First-principles data

## Au3O2 in R-3m
PBEsol results
volume: 16 Å³ per atom